body-centered cubic K, (001) biaxial strain, ε = +2% | HISS | density of states within about 0.2 eV of the Fermi level 0.674 states/eV per atom | mean Fermi velocity 9.401 10⁵ m/s
TiAuAl2 (P4/mmm, No. 123) | PBEsol | density of states within about 0.2 eV of the Fermi level 0.470 states/eV per atom | mean Fermi velocity 4.959 10⁵ m/s | shear modulus (Hill average) 72.64 GPa | Young's modulus (Hill average) 185.0 GPa | elastic constant C11 222.5 GPa | elastic constant C12 100.4 GPa
HfZr2NbN4 (Pmm2, No. 25) | r2SCAN+rVV10 | density of states within about 0.2 eV of the Fermi level 0.359 states/eV per atom
Ag5Zn (P-6m2, No. 187) | HSE06 | density of states within about 0.2 eV of the Fermi level 0.235 states/eV per atom
Co6SiGe2 (P-62m) | PBEsol+SOC | density of states within about 0.2 eV of the Fermi level 1.364 states/eV per atom | largest spin moment on one atom 0.890 μB | largest orbital moment on one atom, in size 0.057 μB
Y4Au3Cd (P4/mmm, No. 123), in the Y4Au3Zn lattice | vdW-DF3-opt1 | density of states within about 0.2 eV of the Fermi level 0.699 states/eV per atom
TaZn3 (Pm-3m, No. 221) | r2SCAN+rVV10 | density of states within about 0.2 eV of the Fermi level 0.295 states/eV per atom | mean Fermi velocity 6.238 10⁵ m/s
Sc3Ir2In3 (P-62m, No. 189), in the Ti3Ir2In3 lattice | vdW-DF-cx | density of states within about 0.2 eV of the Fermi level 0.598 states/eV per atom
Ti6O (Cmmm, No. 65) | HSE06 | density of states within about 0.2 eV of the Fermi level 0.483 states/eV per atom
VS2 (P63mc, No. 186) | r2SCAN | density of states within about 0.2 eV of the Fermi level 0.366 states/eV per atom | spin polarisation near the Fermi level 73.39 % | largest spin moment on one atom 1.168 μB
NbRh (P4/mmm, No. 123) | HSE06 | density of states within about 0.2 eV of the Fermi level 0.686 states/eV per atom | mean Fermi velocity 7.195 10⁵ m/s
gray tin (Sn), (110) biaxial strain, ε = +1% | LAK | density of states within about 0.2 eV of the Fermi level 0.044 states/eV per atom | energy relative to the unstrained cell 1.821 meV/atom | mean in-plane stress, positive in tension 0.739 GPa
Ti3WAl4 (C2) | r2SCAN+SOC | density of states within about 0.2 eV of the Fermi level 0.755 states/eV per atom
In2AlNSb2 (I-4m2) | HISS | density of states within about 0.2 eV of the Fermi level 0.057 states/eV per atom
TiWV2Ge2 (P4mm) | OFR2 | density of states within about 0.2 eV of the Fermi level 0.595 states/eV per atom
MnCo (Pmma) | PBEsol | density of states within about 0.2 eV of the Fermi level 0.971 states/eV per atom | mean Fermi velocity 2.807 10⁵ m/s
ScBiS2 (C2/c, No. 15), ε_[010] = -2.4%, uniaxial | r2SCAN | density of states within about 0.2 eV of the Fermi level 0.117 states/eV per atom | uniaxial stress, positive in tension -1.730 GPa
AgCuZnGeTe4 (I-4, No. 82), +1.5% biaxial strain in (001), no Poisson relaxation | LDA | density of states within about 0.2 eV of the Fermi level 0.138 states/eV per atom
YAuZnIn (F-43m, No. 216), in the ScAuZnIn lattice | WC | density of states within about 0.2 eV of the Fermi level 0.282 states/eV per atom | mean Fermi velocity 9.648 10⁵ m/s
Ga3In2S2 (R-3m) | HSE06 | density of states within about 0.2 eV of the Fermi level 0.267 states/eV per atom
CuAl2Se4 (I-42m, No. 121) | r2SCAN | density of states within about 0.2 eV of the Fermi level 0.579 states/eV per atom
MoSi2-type Ti2Pd | HSE06 | density of states within about 0.2 eV of the Fermi level 0.470 states/eV per atom | mean Fermi velocity 5.677 10⁵ m/s
RuSi (Pnma) | HSE06 | density of states within about 0.2 eV of the Fermi level 0.398 states/eV per atom
ordered TiPdZnIn0.5Al0.5 (P-4m2, No. 115) | HSE06 | density of states within about 0.2 eV of the Fermi level 0.362 states/eV per atom
TiRuCoP2 (I-4m2), on the lattice of ScRuCoP2 | r2SCAN+rVV10 | density of states within about 0.2 eV of the Fermi level 0.562 states/eV per atom
MnPd2Pb (Fm-3m, No. 225) | PBEsol | density of states within about 0.2 eV of the Fermi level 0.492 states/eV per atom | mean Fermi velocity 6.200 10⁵ m/s | spin polarisation near the Fermi level -8.02 % | largest spin moment on one atom 4.043 μB
VRu (P4/mmm) | r2SCAN | density of states within about 0.2 eV of the Fermi level 1.538 states/eV per atom | mean Fermi velocity 3.156 10⁵ m/s
Hf2NbGe (P4/mmm, No. 123) | PBEsol | density of states within about 0.2 eV of the Fermi level 0.713 states/eV per atom | mean Fermi velocity 3.656 10⁵ m/s | shear modulus (Hill average) 54.79 GPa | Young's modulus (Hill average) 145.3 GPa | elastic constant C11 187.9 GPa | elastic constant C12 133.3 GPa
W2CoCu (Pmm2, No. 25), in the W2CoPt lattice | r2SCAN+rVV10 | density of states within about 0.2 eV of the Fermi level 0.756 states/eV per atom | mean Fermi velocity 3.445 10⁵ m/s
AgAuSn (F-43m) | LDA | density of states within about 0.2 eV of the Fermi level 0.360 states/eV per atom | mean Fermi velocity 11.39 10⁵ m/s
ordered Mg0.5Zn0.5Sr (P4/mmm, No. 123) | PBEsol+SOC | density of states within about 0.2 eV of the Fermi level 0.717 states/eV per atom | mean Fermi velocity 4.036 10⁵ m/s
Ru3CdAl4 (Pmmm, No. 47) | WC | density of states within about 0.2 eV of the Fermi level 0.315 states/eV per atom